Calculated properties

1. amorphous In-Ga-O with In:Ga = 1:5, O atom (bonded to 3 Ga; 3.64 Å from the defect) at an O vacancy (charge 0; the missing O was bonded to 4 Ga; nearest metals Ga at 1.5 Å, Ga at 2.0 Å, Ga at 2.3 Å, Ga at 2.4 Å and Ga at 3.3 Å): HSE06 on r2SCAN geometries (remark: such values missed their lab check; a learned potential made the glass) electric quadrupole coupling constant C_Q of the O-17 nucleus 4.39 MHz